First-principles data

HSE06 with spin-orbit coupling predicts that NaIn4Br5 (Immm, #71) has an excess of the least direct gap over the band gap with spin-orbit coupling in HSE06 of 0.71 eV.